Simulation summary

monoclinic Pt₇NiGe₃Si₅ (Pm)
functional: DFT (PBEsol)
lattice parameter a: 5.564 Å
unit cell dimension b: 3.603 Å
unit cell dimension c: 12.00 Å
ρ: 12.31 g/cm^3
⟨dNN⟩: 2.414 Å
cell angle beta (conventional cell): 90.19 degrees

TiSSe, sheet, on the lattice of HfSSe
functional: hybrid DFT (HSE06)
remark: doubtful
electron affinity χ: 5.15 eV

monoclinic Ga₃AlO₆ (Cm)
functional: PBE+D3
E_form: -2.16 eV/atom

HfZrSiGeTe₈, ultrathin sheet, +1% uniaxial strain along the shortest lattice vector
functional: HSE06@PBE
calculated Eg: 1.39 eV